{"formula": "EuMn2P2", "sg": "P-3m1, No. 164", "xc": "MVS", "magnetic moment [μ_B/atom]": 2.4}
{"formula": "Sm2ZnAl", "sg": "P4/mmm, No. 123", "case": "same cell size and shape as Sm2ZnIn", "xc": "PET-OMat-S (machine-learned potential)", "lowest optical phonon frequency at Γ (imaginary shown as negative) [1/cm]": 71.30}
{"formula": "zinc-blende Si0.5Ge0.5", "sg": "F-43m, No. 216", "case": "+2.4% uniaxial strain parallel to [001]", "xc": "HSE06", "calculated bandgap energy [eV]": 0.9, "lab value": "Si0.5Ge0.5 (alloy, amorphous): optical gap = 1.43 eV (film, hydrogenated a-Si,Ge:H, about 50 at.% Ge, magnetron sputtered, Tauc plot)"}
{"formula": "MgRuAs", "sg": "P-62m, No. 189", "xc": "TM", "ΔHf [eV per atom]": -0.4}
{"formula": "LuScCu2O2Se2", "sg": "P4mm, No. 99", "xc": "PBEsol", "remark": "without LO-TO splitting", "highest-frequency Γ mode without LO–TO splitting [1/cm]": 553}
{"formula": "Cd5S3Te2", "sg": "R3m", "xc": "PBEsol", "lowest optical phonon frequency at Γ (imaginary shown as negative) [1/cm]": 21.45, "average lattice thermal conductivity at room temperature [W m-1 K-1]": 3.076, "in-plane (⊥ c) lattice thermal conductivity at room temperature [W m-1 K-1]": 3.576, "direction-averaged lattice contribution to the thermal conductivity at room temperature with every element isotopically pure [W m-1 K-1]": 3.125}
{"formula": "SnO", "sg": "Pmn21", "case": "+2% biaxial strain in the (001) plane", "xc": "r2SCAN", "calculated direct gap Eg,dir [eV]": 2.612, "lab value": "unstrained SnO (P4/nmm): smallest direct gap = 2.27 eV"}
{"formula": "TaIrGe", "sg": "F-43m", "case": "+1% biaxial strain in the (110) plane", "xc": "PBEsol", "remark": "without LO-TO splitting", "highest-frequency Γ mode without LO–TO splitting [1/cm]": 208}